DFT results

r2SCAN+rVV10 gives CsPd2AlGe (space group P4/nmm) an E_f of -0.54 eV atom⁻¹.
r2SCAN+rVV10 predicts that CsTaMoSe2S2 (space group Pmm2) has an E_f of -1.19 eV atom⁻¹.
r2SCAN gives TiMo2 (space group Cmmm) an E_f of -0.07 eV atom⁻¹.
r2SCAN gives Mo11N16 (space group R-3m) an E_f of -0.47 eV atom⁻¹.
r2SCAN predicts that Ta2WN3 (space group P-62m) has an E_f of -1.00 eV atom⁻¹.
r2SCAN gives ScIrAl2 (space group Cmcm) an E_f of -0.91 eV atom⁻¹.
r2SCAN gives HfMnBi (space group P4/nmm) an E_f of -0.01 eV atom⁻¹.
r2SCAN+rVV10 predicts that matlockite-type lead fluoride iodide has an E_f of -1.69 eV atom⁻¹.
r2SCAN+rVV10 gives NaLiGa4 (space group Immm) an E_f of -0.20 eV atom⁻¹.
r2SCAN+U predicts that Ba3V2O7 (space group I4/mmm) has an E_f of -2.91 eV atom⁻¹.
r2SCAN predicts that MnNi3Al4 (space group Cmmm) has an E_f of -0.55 eV atom⁻¹.
r2SCAN gives CsRbTaVN4 (space group I-4) an E_f of -1.02 eV atom⁻¹.